Formula & Symmetry & Method & Remark & E$_f$ [eV/atom] \\
\hline
HfPt$_4$Se$_7$Te$_3$ & P3m1 & OFR2 & doubtful: it includes the strain energy of another functional's geometry & -0.6 \\
Pb$_5$Cd$_2$Se$_2$Te$_5$ & R3m & MACE-MPA-0 (machine-learned potential) & - & -0.4 \\
IrSBr & Pmmn & r2SCAN-L & doubtful: it includes the strain energy of another functional's geometry & -0.5 \\
ZrRuSi & P$\bar{6}$2m & HSE06 & - & -1.1 \\
SrHF & P4/nmm & GAM & - & -2.1 \\
In$_2$GaTeSe$_2$ & Cm & rev-vdW-DF2 & - & -0.4 \\
BaAgZn$_2$ & R$\bar{3}$m & r2SCAN & - & -0.2 \\
MgPb$_3$Sn$_2$Se$_6$ & P3m1 & vdW-DF2 & - & -0.7 \\